- gaseous InCl2(NEt2), name: dichloro(diethylamido)indium: ωB97X-D3(BJ) Hirshfeld partial charge on indium 0.63 e, least positive Hirshfeld partial charge among the chlorine atoms -0.27 e, maximum Hirshfeld partial charge among the Cl atoms -0.25 e, Hirshfeld partial charge on the diethylamino group -0.11 e
- gaseous InCl2(OPh)⁺, doublet, cation of: dichloro(phenoxo)indium: ωB97X-D3(BJ) Hirshfeld partial charge on indium 0.82 e, least positive Hirshfeld partial charge among the chlorine atoms -0.14 e, maximum Hirshfeld partial charge among the Cl atoms -0.12 e, Hirshfeld charge on the phenoxo ligand 0.45 e, Hirshfeld spin density on In 0.01, Hirshfeld atomic spin population of each Cl 0.00
- gaseous InCl3(NHMe2)⁻, doublet, anion of: trichloro(dimethylamine)indium: ωB97X-D3(BJ) Hirshfeld partial charge on indium 0.28 e, least positive Hirshfeld partial charge among the chlorine atoms -0.44 e, maximum Hirshfeld partial charge among the Cl atoms -0.43 e, Hirshfeld charge on the dimethylamine ligand 0.03 e, Hirshfeld spin density on In 0.60, minimum Cl atomic spin population (Hirshfeld) 0.11
- gaseous InMe2(O2CH)⁻, doublet, rearranged, anion of: (formato)dimethylindium: ωB97X-D3(BJ) Hirshfeld partial charge on indium 0.24 e, Hirshfeld spin density on In 0.73
- gaseous InH2(tBu)⁺, doublet, cation of: (tert-butyl)dihydridoindium: ωB97X-D3(BJ) Hirshfeld partial charge on indium 0.72 e, Hirshfeld charge q per single-atom H ligand on the central In -0.06 e, Hirshfeld charge on the tert-butyl group 0.40 e, Hirshfeld spin density on In 0.17, unpaired spin population on each terminal H of the central In from Hirshfeld analysis 0.03, Hirshfeld spin population on the tert-butyl ligand 0.78
- gaseous InMe2⁺, singlet, cation of: dimethylindium: ωB97X-D3(BJ) Hirshfeld partial charge on indium 0.96 e, sum of Hirshfeld atomic charges within each CH3 ligand 0.02 e
- gaseous In(allyl)Me2⁺, doublet, cation of: (allyl)dimethylindium: ωB97X-D3(BJ) Hirshfeld partial charge on indium 0.74 e, Hirshfeld fragment charge q(allyl) 0.34 e, sum of Hirshfeld atomic charges within each CH3 ligand -0.04 e, Hirshfeld spin density on In 0.08, Hirshfeld spin population on the allyl ligand 0.91, Hirshfeld N$_α$ − N$_β$ for each methyl ligand 0.01
- gaseous InMe2(NH2)⁻, doublet, anion of: amidodimethylindium: ωB97X-D3(BJ) Hirshfeld partial charge on indium 0.10 e, sum of Hirshfeld atomic charges within each CH3 ligand -0.35 e, Hirshfeld group charge q(NH2) of the amido ligand -0.40 e, Hirshfeld spin density on In 0.71, Hirshfeld N$_α$ − N$_β$ for each methyl ligand 0.1, Hirshfeld-integrated spin density on the amide (NH2) ligand 0.09
- gaseous InFCl2⁻, doublet, anion of: dichlorofluoroindium: ωB97X-D3(BJ) Hirshfeld partial charge on indium 0.28 e, Hirshfeld partial charge on fluorine -0.44 e, charge on each chlorine atom by Hirshfeld partitioning -0.42 e, Hirshfeld spin density on In 0.71, Hirshfeld spin density on F 0.07, Hirshfeld atomic spin population of each Cl 0.11
- gaseous InMeCl2, name: dichloro(methyl)indium: ωB97X-D3(BJ) Hirshfeld partial charge on indium 0.64 e, methyl ligand charge (Hirshfeld) -0.10 e, charge on each chlorine atom by Hirshfeld partitioning -0.28 e
- gaseous InMe2(SiCl3), name: dimethyl(trichlorosilyl)indium: ωB97X-D3(BJ) Hirshfeld partial charge on indium 0.52 e, sum of Hirshfeld atomic charges within each CH3 ligand -0.16 e, Hirshfeld charge on the trichlorosilyl ligand -0.20 e
- gaseous InMe2(OAc), name: (acetato)dimethylindium: ωB97X-D3(BJ) Hirshfeld partial charge on indium 0.64 e, sum of Hirshfeld atomic charges within each CH3 ligand -0.15 e, Hirshfeld charge on the acetato ligand -0.33 e